Relaxed structures from a DFT study of C on Si's site next to interstitial Cr in Si (Fd-3m)

They can include metastable forms and reference structures, such as a clean host or a free molecule. Learned potentials proposed many of the starting structures, and made any amorphous part.

A periodic cell (CCrSi215, charge +1, net moment 5 μB), relaxed in HSE06:
217
Lattice="16.3327 0 0 0 0 16.3327 0 -16.3327 0" pbc="T T T"
Si 0.683 -15.652 0.692
Si 6.125 -15.652 0.677
Si 11.566 -15.653 0.691
Si 3.416 -12.927 0.697
Si 8.848 -12.933 0.675
Si 14.292 -12.927 0.692
Si 0.683 -10.195 0.697
Si 6.127 -10.207 0.682
Si 11.572 -10.209 0.675
Si 3.403 -7.484 0.682
Si 8.846 -7.488 0.682
Si 14.291 -7.486 0.677
Si 0.678 -4.763 0.675
Si 6.123 -4.764 0.682
Si 11.566 -4.777 0.697
Si 3.402 -2.039 0.675
Si 8.833 -2.044 0.697
Si 14.291 -2.044 0.691
Si 10.204 -14.29 2.046
Si 15.651 -14.292 2.048
Si 7.487 -11.571 2.041
Si 12.928 -11.565 2.046
Si 4.764 -8.847 2.043
Si 10.21 -8.848 2.041
Si 2.039 -6.124 2.041
Si 7.486 -6.125 2.043
Si 4.763 -3.401 2.041
Si 15.654 -3.407 2.046
Si 2.046 -0.682 2.046
Si 12.931 -0.68 2.048
Si 4.763 -14.295 2.059
Si 2.041 -11.57 2.051
Si 15.648 -8.848 2.059
Si 12.934 -6.124 2.059
Si 10.209 -3.402 2.051
Si 7.487 -0.676 2.059
Si 3.383 -15.651 3.428
Si 8.867 -15.653 3.428
Si 14.291 -15.652 3.409
Si 0.678 -12.933 3.412
Si 6.129 -12.932 3.408
Si 11.564 -12.925 3.399
Si 3.404 -10.207 3.407
Si 8.846 -10.207 3.401
Si 14.292 -10.228 3.428
Si 0.679 -7.482 3.408
Si 6.125 -7.486 3.404
Si 11.571 -7.49 3.408
Si 3.404 -4.765 3.401
Si 8.846 -4.765 3.407
Si 14.29 -4.744 3.428
Si 0.685 -2.046 3.399
Si 6.121 -2.04 3.408
Si 11.572 -2.039 3.412
Si 2.003 -14.294 4.802
Si 7.488 -14.293 4.769
Si 12.924 -14.285 4.758
Si 4.761 -11.572 4.768
Si 10.206 -11.567 4.762
Si 15.649 -11.608 4.802
Si 2.039 -8.849 4.768
Si 7.485 -8.846 4.765
Si 12.932 -8.849 4.769
Si 4.764 -6.125 4.765
Si 10.211 -6.122 4.768
Si 15.651 -6.122 4.769
Si 2.044 -3.405 4.762
Si 7.488 -3.4 4.768
Si 12.933 -3.364 4.802
Si 4.761 -0.679 4.769
Si 10.247 -0.678 4.802
Si 15.659 -0.687 4.758
Si 6.125 -15.652 6.129
Si 3.395 -12.935 6.127
Si 8.846 -12.927 6.123
Si 0.675 -10.216 6.127
Si 6.124 -10.209 6.128
Si 11.566 -10.208 6.123
Si 3.401 -7.487 6.128
Si 8.848 -7.485 6.128
Si 14.291 -7.486 6.129
Si 0.683 -4.764 6.123
Si 6.126 -4.763 6.128
Si 11.574 -4.756 6.127
Si 3.403 -2.044 6.123
Si 8.855 -2.036 6.127
Si 0.618 -15.661 6.173
Si 11.631 -15.643 6.173
Si 14.282 -12.992 6.173
Si 14.3 -1.979 6.173
Si 4.761 -14.291 7.487
Si 10.208 -14.297 7.473
Si 1.997 -11.614 7.483
Si 7.488 -11.572 7.487
Si 12.936 -11.569 7.473
Si 4.752 -8.859 7.488
Si 10.211 -8.849 7.487
Si 15.652 -8.85 7.487
Si 2.039 -6.123 7.487
Si 7.498 -6.113 7.488
Si 12.93 -6.122 7.487
Si 4.762 -3.4 7.487
Si 10.253 -3.358 7.483
Si 15.647 -3.402 7.473
Si 2.041 -0.675 7.473
Si 7.489 -0.68 7.487
Si 15.464 -14.48 7.63
Si 13.119 -0.492 7.63
C 14.291 -15.652 8.747
Si 3.396 -15.652 8.845
Si 8.853 -15.653 8.846
Si 0.606 -13.005 8.83
Si 11.612 -12.973 8.816
Si 6.125 -12.932 8.846
Si 3.376 -10.235 8.843
Si 8.872 -10.233 8.846
Si 14.292 -10.214 8.845
Si 0.679 -7.486 8.846
Si 6.125 -7.486 8.845
Si 11.571 -7.486 8.846
Si 14.291 -4.757 8.846
Si 3.378 -4.739 8.846
Si 8.874 -4.737 8.842
Si 0.638 -1.999 8.816
Si 6.125 -2.04 8.846
Si 11.644 -1.967 8.83
Si 13.115 -14.476 9.899
Si 15.467 -0.495 9.898
Si 2.038 -14.271 10.194
Si 7.489 -14.294 10.204
Si 4.763 -11.568 10.204
Si 10.247 -11.608 10.212
Si 15.672 -11.572 10.194
Si 7.497 -8.858 10.203
Si 2.042 -8.847 10.204
Si 12.933 -8.85 10.204
Si 4.752 -6.113 10.203
Si 10.207 -6.124 10.204
Si 15.649 -6.122 10.204
Si 2.002 -3.363 10.212
Si 7.486 -3.403 10.204
Si 12.91 -3.399 10.194
Si 4.761 -0.678 10.204
Si 10.211 -0.701 10.194
Si 11.615 -15.681 11.499
Si 0.635 -15.623 11.498
Si 14.32 -12.976 11.498
Si 14.262 -1.996 11.499
Si 6.125 -15.652 11.564
Si 3.406 -12.927 11.567
Si 8.855 -12.939 11.563
Si 0.684 -10.205 11.567
Si 6.128 -10.209 11.565
Si 11.578 -10.216 11.563
Si 3.402 -7.483 11.565
Si 8.848 -7.489 11.565
Si 14.291 -7.486 11.564
Si 0.672 -4.756 11.563
Si 6.122 -4.763 11.565
Si 11.566 -4.767 11.567
Si 3.395 -2.033 11.563
Si 8.844 -2.045 11.567
Cr 14.291 -15.653 11.756
Si 4.763 -14.291 12.924
Si 10.254 -14.296 12.884
Si 7.491 -11.573 12.925
Si 12.935 -11.615 12.884
Si 2.065 -11.546 12.925
Si 10.212 -8.852 12.925
Si 4.77 -8.841 12.926
Si 15.653 -8.848 12.924
Si 2.038 -6.12 12.925
Si 7.48 -6.131 12.926
Si 12.93 -6.124 12.924
Si 4.759 -3.399 12.925
Si 10.185 -3.426 12.925
Si 15.647 -3.357 12.884
Si 1.996 -0.675 12.884
Si 7.487 -0.681 12.924
Si 15.751 -14.192 13.014
Si 12.831 -0.779 13.014
Si 3.38 -15.651 14.261
Si 8.87 -15.654 14.261
Si 6.127 -12.932 14.287
Si 11.573 -12.934 14.277
Si 3.416 -10.195 14.297
Si 8.848 -10.209 14.288
Si 14.293 -10.231 14.261
Si 0.679 -7.484 14.287
Si 6.125 -7.486 14.293
Si 11.571 -7.488 14.287
Si 3.402 -4.763 14.288
Si 8.834 -4.777 14.297
Si 14.29 -4.741 14.261
Si 0.676 -2.037 14.277
Si 6.123 -2.04 14.287
Si 14.291 -15.652 14.351
Si 0.751 -12.86 14.368
Si 11.499 -2.112 14.368
Si 7.497 -14.294 15.637
Si 10.211 -11.572 15.645
Si 12.933 -8.858 15.637
Si 15.649 -6.113 15.637
Si 2.039 -3.4 15.645
Si 4.752 -0.678 15.637
Si 2.065 -14.3 15.676
Si 12.917 -14.278 15.666
Si 4.77 -11.57 15.654
Si 15.643 -11.546 15.676
Si 2.041 -8.841 15.654
Si 7.487 -8.848 15.652
Si 4.763 -6.124 15.652
Si 10.209 -6.131 15.654
Si 7.48 -3.402 15.654
Si 12.939 -3.426 15.676
Si 10.185 -0.672 15.676
Si 15.665 -0.694 15.666

A periodic cell (CCrSi215, charge +1, net moment 5 μB), relaxed in HSE06:
217
Lattice="16.3327 0 0 0 0 16.3327 0 -16.3327 0" pbc="T T T"
Si 0.647 -15.626 0.634
Si 14.319 -12.965 0.634
Si 6.125 -15.651 0.677
Si 11.567 -15.558 0.682
Si 3.41 -12.922 0.681
Si 8.839 -12.917 0.669
Si 0.689 -10.202 0.682
Si 6.126 -10.203 0.676
Si 11.575 -10.211 0.675
Si 3.409 -7.486 0.676
Si 8.852 -7.484 0.677
Si 14.294 -7.487 0.677
Si 0.695 -4.773 0.669
Si 6.127 -4.76 0.677
Si 11.572 -4.753 0.678
Si 3.401 -2.037 0.675
Si 8.859 -2.04 0.678
Si 14.387 -2.044 0.682
Si 4.763 -14.291 2.039
Si 15.662 -14.282 2.04
Si 2.048 -11.564 2.041
Si 7.481 -11.563 2.042
Si 12.932 -11.6 2.004
Si 4.767 -8.845 2.041
Si 10.211 -8.849 2.038
Si 15.654 -8.848 2.039
Si 2.049 -6.13 2.042
Si 7.488 -6.124 2.038
Si 12.933 -6.122 2.033
Si 4.763 -3.4 2.038
Si 10.209 -3.403 2.04
Si 2.012 -0.68 2.004
Si 7.489 -0.679 2.033
Si 12.939 -0.672 2.036
Si 10.189 -14.244 2.06
Si 15.701 -3.422 2.06
Si 3.384 -15.651 3.381
Si 8.849 -15.659 3.401
Si 14.301 -15.644 3.395
Si 0.688 -12.923 3.403
Si 6.123 -12.931 3.403
Si 11.581 -12.917 3.411
Si 3.406 -10.206 3.405
Si 8.848 -10.206 3.402
Si 14.293 -10.228 3.381
Si 0.681 -7.489 3.403
Si 6.127 -7.484 3.401
Si 11.572 -7.484 3.397
Si 3.406 -4.764 3.402
Si 8.848 -4.764 3.402
Si 14.286 -4.763 3.401
Si 0.695 -2.031 3.411
Si 6.127 -2.039 3.397
Si 11.572 -2.04 3.391
Si 2.042 -14.291 4.762
Si 7.484 -14.29 4.766
Si 12.934 -14.292 4.763
Si 4.763 -11.57 4.767
Si 10.208 -11.563 4.768
Si 15.653 -11.57 4.762
Si 12.934 -8.854 4.751
Si 2.042 -8.849 4.767
Si 7.486 -8.846 4.763
Si 4.766 -6.125 4.763
Si 10.212 -6.124 4.762
Si 15.655 -6.128 4.766
Si 2.049 -3.404 4.768
Si 7.488 -3.4 4.762
Si 12.933 -3.395 4.76
Si 4.758 -0.677 4.751
Si 10.217 -0.679 4.76
Si 15.652 -0.677 4.763
Si 6.116 -15.652 6.133
Si 11.573 -15.651 6.125
Si 0.682 -15.65 6.124
Si 3.4 -12.932 6.13
Si 8.847 -12.931 6.126
Si 14.295 -12.93 6.124
Si 0.679 -10.212 6.13
Si 6.125 -10.208 6.125
Si 11.573 -10.203 6.124
Si 3.404 -7.487 6.125
Si 8.849 -7.484 6.122
Si 14.293 -7.495 6.133
Si 0.681 -4.765 6.126
Si 6.127 -4.763 6.122
Si 11.572 -4.76 6.122
Si 3.409 -2.038 6.124
Si 8.852 -2.039 6.122
Si 14.294 -2.039 6.125
Si 4.745 -14.295 7.505
Si 10.211 -14.291 7.486
Si 15.652 -14.292 7.488
Si 2.036 -11.576 7.495
Si 7.482 -11.57 7.487
Si 12.933 -11.568 7.484
Si 15.65 -8.867 7.505
Si 4.763 -8.849 7.487
Si 10.208 -8.845 7.483
Si 2.042 -6.13 7.486
Si 7.486 -6.125 7.484
Si 12.934 -6.113 7.492
Si 4.767 -3.403 7.483
Si 10.211 -3.4 7.487
Si 15.654 -3.401 7.486
Si 2.044 -0.679 7.484
Si 7.498 -0.677 7.492
Si 12.934 -0.678 7.486
Si 6.12 -12.932 8.85
Si 11.568 -12.922 8.839
Si 3.401 -10.211 8.849
Si 8.844 -10.206 8.844
Si 0.679 -7.492 8.85
Si 6.125 -7.487 8.846
Si 11.573 -7.486 8.841
Si 3.406 -4.767 8.844
Si 8.848 -4.764 8.844
Si 0.689 -2.044 8.839
Si 6.126 -2.038 8.841
Si 11.575 -2.037 8.848
Si 3.371 -15.652 8.879
Si 8.868 -15.651 8.866
Si 14.293 -15.652 8.85
Si 0.674 -12.938 8.861
Si 14.293 -10.241 8.879
Si 14.293 -4.743 8.866
Si 7.488 -14.291 10.208
Si 12.929 -14.279 10.199
Si 4.755 -11.576 10.213
Si 10.208 -11.564 10.202
Si 2.036 -8.857 10.213
Si 7.482 -8.849 10.208
Si 12.933 -8.846 10.205
Si 4.763 -6.13 10.208
Si 10.208 -6.13 10.201
Si 15.653 -6.124 10.207
Si 2.048 -3.404 10.202
Si 7.481 -3.404 10.201
Si 12.932 -3.366 10.237
Si 4.766 -0.679 10.205
Si 10.246 -0.68 10.237
Si 15.665 -0.682 10.199
Si 1.989 -14.299 10.261
Si 15.645 -11.623 10.261
Si 0.604 -15.667 11.645
Si 6.125 -15.65 11.568
Si 11.615 -15.626 11.603
Si 14.277 -13.007 11.645
Si 3.388 -12.938 11.576
Si 8.846 -12.923 11.561
Si 0.674 -10.224 11.576
Si 6.12 -10.212 11.57
Si 11.568 -10.202 11.56
Si 3.4 -7.492 11.57
Si 8.847 -7.489 11.569
Si 14.295 -7.487 11.568
Si 0.688 -4.766 11.561
Si 6.123 -4.765 11.569
Si 11.581 -4.773 11.555
Si 3.41 -2.044 11.56
Si 8.839 -2.031 11.555
Si 14.319 -1.997 11.603
Si 4.761 -14.292 12.93
Si 10.209 -14.282 12.92
Si 1.989 -11.623 12.937
Si 7.488 -11.57 12.929
Si 12.929 -11.562 12.917
Si 4.745 -8.867 12.932
Si 15.652 -8.85 12.93
Si 10.211 -8.848 12.929
Si 2.042 -6.124 12.929
Si 7.484 -6.128 12.928
Si 12.934 -6.125 12.93
Si 4.763 -3.401 12.929
Si 10.189 -3.422 12.881
Si 15.662 -3.402 12.92
Si 2.05 -0.682 12.917
Si 7.486 -0.677 12.93
Si 13.115 -0.496 13.005
Si 15.449 -14.496 13.134
Si 11.567 -2.045 14.196
Si 3.399 -15.652 14.29
Si 8.854 -15.644 14.282
C 14.296 -15.649 14.287
Si 0.604 -13.008 14.305
Si 11.615 -12.965 14.263
Si 6.125 -12.93 14.287
Si 3.371 -10.241 14.289
Si 8.868 -10.228 14.289
Si 14.293 -10.212 14.29
Si 0.682 -7.487 14.287
Si 6.116 -7.495 14.29
Si 11.573 -7.487 14.288
Si 8.849 -4.763 14.296
Si 14.301 -4.758 14.281
Si 3.384 -4.743 14.289
Si 0.647 -1.997 14.263
Si 6.125 -2.039 14.288
Si 13.115 -14.367 15.467
Si 15.577 -0.496 15.467
Si 7.486 -14.292 15.648
Si 4.766 -11.568 15.649
Si 7.498 -8.854 15.648
Si 2.044 -8.846 15.649
Si 12.934 -8.848 15.648
Si 4.758 -6.113 15.648
Si 10.217 -6.122 15.649
Si 15.652 -6.125 15.648
Si 7.489 -3.395 15.649
Si 12.939 -3.398 15.643
Si 4.764 -0.678 15.648
Si 10.214 -0.672 15.643
Cr 13.013 -0.599 15.57
Si 2.05 -14.279 15.653
Si 10.246 -11.6 15.65
Si 15.665 -11.562 15.653
Si 2.012 -3.366 15.651

A periodic cell (CCrSi215, net moment 4 μB), relaxed in HSE06:
217
Lattice="16.3327 0 0 0 0 16.3327 0 -16.3327 0" pbc="T T T"
Si 0.678 -15.654 0.684
Si 6.125 -15.652 0.686
Si 11.572 -15.65 0.684
Si 3.414 -12.929 0.697
Si 8.847 -12.932 0.677
Si 14.289 -12.933 0.684
Si 0.682 -10.197 0.697
Si 6.126 -10.209 0.683
Si 11.571 -10.208 0.677
Si 3.402 -7.485 0.683
Si 8.848 -7.487 0.683
Si 14.291 -7.486 0.686
Si 0.679 -4.764 0.677
Si 6.124 -4.763 0.683
Si 11.568 -4.775 0.697
Si 3.403 -2.04 0.677
Si 8.836 -2.043 0.697
Si 14.293 -2.039 0.684
Si 10.207 -14.291 2.042
Si 15.651 -14.293 2.045
Si 7.486 -11.572 2.043
Si 12.93 -11.568 2.042
Si 4.763 -8.848 2.044
Si 10.211 -8.847 2.043
Si 2.039 -6.125 2.043
Si 7.487 -6.124 2.044
Si 4.764 -3.4 2.043
Si 15.652 -3.404 2.042
Si 2.043 -0.681 2.042
Si 12.932 -0.679 2.045
Si 4.761 -14.295 2.062
Si 2.041 -11.57 2.051
Si 15.649 -8.85 2.062
Si 12.934 -6.122 2.062
Si 10.209 -3.402 2.051
Si 7.489 -0.677 2.062
Si 3.381 -15.652 3.426
Si 8.869 -15.653 3.426
Si 14.291 -15.652 3.406
Si 0.677 -12.934 3.41
Si 6.128 -12.932 3.411
Si 11.565 -12.926 3.397
Si 3.404 -10.207 3.41
Si 8.846 -10.207 3.403
Si 14.292 -10.23 3.426
Si 0.679 -7.483 3.411
Si 6.125 -7.486 3.406
Si 11.571 -7.489 3.411
Si 3.404 -4.765 3.403
Si 8.846 -4.765 3.41
Si 14.291 -4.742 3.426
Si 0.686 -2.046 3.397
Si 6.122 -2.04 3.411
Si 11.573 -2.038 3.41
Si 2.005 -14.295 4.799
Si 7.49 -14.293 4.77
Si 12.923 -14.284 4.755
Si 4.761 -11.573 4.773
Si 10.207 -11.568 4.762
Si 15.649 -11.606 4.799
Si 2.038 -8.85 4.773
Si 12.932 -8.851 4.77
Si 7.485 -8.846 4.769
Si 4.765 -6.126 4.769
Si 10.212 -6.122 4.772
Si 15.65 -6.121 4.77
Si 2.043 -3.404 4.762
Si 7.489 -3.399 4.773
Si 12.934 -3.366 4.799
Si 4.76 -0.679 4.77
Si 10.245 -0.677 4.799
Si 15.659 -0.688 4.755
Si 6.125 -15.652 6.13
Si 3.392 -12.937 6.131
Si 8.848 -12.929 6.124
Si 0.675 -10.219 6.131
Si 6.125 -10.21 6.132
Si 11.568 -10.209 6.124
Si 3.401 -7.486 6.132
Si 8.849 -7.486 6.132
Si 14.291 -7.486 6.13
Si 0.682 -4.763 6.124
Si 6.125 -4.762 6.132
Si 11.576 -4.754 6.131
Si 3.402 -2.043 6.124
Si 8.858 -2.036 6.131
Si 0.622 -15.66 6.168
Si 11.628 -15.645 6.168
Si 14.284 -12.989 6.168
Si 14.299 -1.983 6.168
Si 4.76 -14.294 7.49
Si 10.212 -14.297 7.474
Si 1.99 -11.621 7.49
Si 7.49 -11.573 7.49
Si 12.936 -11.573 7.474
Si 4.751 -8.86 7.493
Si 10.212 -8.851 7.49
Si 15.65 -8.851 7.49
Si 2.038 -6.121 7.49
Si 7.499 -6.112 7.493
Si 12.933 -6.121 7.49
Si 4.76 -3.399 7.49
Si 10.26 -3.351 7.49
Si 15.647 -3.399 7.474
Si 2.038 -0.675 7.474
Si 7.49 -0.678 7.49
Si 15.462 -14.482 7.615
Si 13.121 -0.49 7.615
C 14.291 -15.652 8.696
Si 3.391 -15.65 8.848
Si 8.859 -15.654 8.848
Si 0.597 -13.014 8.833
Si 11.622 -12.983 8.82
Si 6.126 -12.934 8.849
Si 3.373 -10.238 8.846
Si 14.293 -10.22 8.848
Si 0.677 -7.485 8.849
Si 11.573 -7.487 8.849
Si 14.289 -4.752 8.848
Si 8.877 -4.734 8.846
Si 0.627 -1.988 8.82
Si 6.124 -2.038 8.849
Si 11.653 -1.958 8.833
Si 8.877 -10.238 8.852
Si 6.125 -7.486 8.85
Si 3.373 -4.734 8.852
Si 13.128 -14.488 9.884
Si 15.455 -0.483 9.885
Si 2.022 -14.288 10.203
Si 7.492 -14.296 10.206
Si 4.76 -11.573 10.207
Si 10.256 -11.617 10.217
Si 15.656 -11.59 10.203
Si 2.038 -8.851 10.207
Si 7.5 -8.861 10.207
Si 12.935 -8.853 10.206
Si 4.75 -6.111 10.207
Si 10.212 -6.121 10.207
Si 15.648 -6.119 10.206
Si 1.993 -3.354 10.216
Si 7.49 -3.398 10.207
Si 12.927 -3.383 10.203
Si 4.758 -0.677 10.206
Si 10.229 -0.684 10.203
Si 11.626 -15.668 11.523
Si 0.627 -15.636 11.523
Si 14.307 -12.987 11.523
Si 14.275 -1.987 11.523
Si 6.125 -15.652 11.567
Si 3.397 -12.935 11.564
Si 8.861 -12.945 11.57
Si 0.676 -10.214 11.564
Si 6.127 -10.213 11.567
Si 11.584 -10.222 11.57
Si 3.398 -7.484 11.567
Si 8.852 -7.488 11.567
Si 14.291 -7.486 11.567
Si 0.666 -4.75 11.57
Si 6.123 -4.759 11.567
Si 11.574 -4.758 11.564
Si 3.389 -2.027 11.57
Si 8.854 -2.037 11.564
Cr 14.291 -15.652 11.655
Si 4.759 -14.293 12.925
Si 10.254 -14.306 12.897
Si 2.057 -11.554 12.924
Si 7.494 -11.576 12.927
Si 12.945 -11.615 12.897
Si 10.215 -8.855 12.927
Si 15.651 -8.851 12.925
Si 4.768 -8.843 12.928
Si 2.035 -6.117 12.927
Si 7.482 -6.129 12.928
Si 12.932 -6.12 12.926
Si 4.757 -3.396 12.927
Si 10.193 -3.418 12.924
Si 15.638 -3.357 12.897
Si 1.996 -0.666 12.897
Si 7.49 -0.68 12.925
Si 15.741 -14.205 12.996
Si 12.844 -0.769 12.996
Si 3.384 -15.653 14.271
Si 8.866 -15.652 14.271
Si 14.291 -15.652 14.288
Si 6.126 -12.935 14.288
Si 11.575 -12.936 14.279
Si 3.411 -10.201 14.295
Si 8.85 -10.211 14.29
Si 14.291 -10.227 14.271
Si 0.676 -7.485 14.288
Si 6.125 -7.486 14.293
Si 11.574 -7.487 14.288
Si 3.4 -4.761 14.29
Si 8.84 -4.772 14.295
Si 14.292 -4.745 14.271
Si 0.675 -2.035 14.279
Si 6.124 -2.037 14.288
Si 0.736 -12.875 14.353
Si 11.514 -2.097 14.353
Si 7.493 -14.296 15.645
Si 12.93 -14.291 15.648
Si 10.214 -11.575 15.647
Si 12.935 -8.854 15.645
Si 15.647 -6.118 15.645
Si 2.036 -3.397 15.647
Si 4.757 -0.676 15.645
Si 15.652 -0.681 15.648
Si 2.06 -14.298 15.674
Si 4.768 -11.571 15.654
Si 15.646 -11.55 15.674
Si 2.04 -8.843 15.654
Si 7.488 -8.849 15.653
Si 4.762 -6.123 15.653
Si 10.21 -6.129 15.654
Si 7.482 -3.401 15.654
Si 12.937 -3.421 15.674
Si 10.189 -0.674 15.674
